At the PBE level, AlInO3 [R32] shows a computed largest gap near E_F of 2.375 eV and a computed energy of the lowest unoccupied state relative to the highest occupied state of 2.375 eV.